Calculated properties

Crystal & Space group & Functional & Shear modulus [GPa] & Young's modulus [GPa] \\
\hline
zabuyelite (CLi$_{2}$O$_{3}$) & C2/c, no. 15 & r2SCAN+rVV10 & 26 & 69 \\